Within transition-state theory on r2SCAN+rVV10, the reaction [CH2O3S]H* + RuO4 → [CH2O3S]ORuO2(OH)* at a full inhibitor layer of methanesulfonic acid (bound by MeSO3H + NH2* → CH3SO3* + NH3; 3.4 per nm²), less one molecule per cell, on amorphous Si₃N₄ film surface with NH₂ and NH site densities of 4.3 and 4.3 nm⁻², respectively (lateral cell area 1.16 nm², under 10 Pa of gas) (remark: not checked against measurements; an unconfirmed saddle; its edge-sharing tetrahedra may be unusually reactive; one patch of a glass that a learned potential made; the slab has a lower form; with estimated vibrations) is found to have an Arrhenius activation energy at 250 °C, relative to the adsorbed state of 1.26 eV, a base-10 logarithm of the Arrhenius A factor for reaction from the adsorbed precursor state in s⁻¹ at 250 °C of 11.5, a log10[k(250 °C)/s⁻¹] for the adsorbed precursor state reacting of -0.6, a log kb (base 10, backward reaction, s⁻¹) at 250 °C of -2.4 and a base-10 logarithm of the reactive sticking coefficient, 250 °C of -10.2. The reaction HfCp(OMe)3 → C8H13HfO3* + H* (by C-H scission; HfCp(OMe)3 = (cyclopentadienyl)trimethoxohafnium) at a full inhibitor layer of aniline (bound by aniline → C6H6N* + ½ H2; 2.0 per nm²) on clean W(110) surface (lateral cell area 1.48 nm², under 10 Pa of gas) was studied in transition-state theory on optB88-vdW//r2SCAN+rVV10 (remark: not checked against measurements; with estimated vibrations), where its Arrhenius activation energy at 250 °C, relative to the adsorbed state equals 0.45 eV, its log10[k(250 °C)/s⁻¹] for the adsorbed precursor state reacting equals 2.7, its log kb (base 10, backward reaction, s⁻¹) at 250 °C equals 5.8 and its base-10 logarithm of the reactive sticking coefficient, 250 °C equals -5.3.